hexagonal SrP (P-62m); diffusion Monte Carlo on cohesion (with LDA's fixed nodes); cohesive energy by diffusion Monte Carlo 3.66 eV per atom
rhombohedral Sc2Te3 (R-3c); diffusion Monte Carlo on cohesion (with LDA's fixed nodes); cohesive energy by diffusion Monte Carlo 4.32 eV per atom; vs measured: Sc2Te3 (phase not stated): cohesive energy 4.38 eV per atom (heats of formation)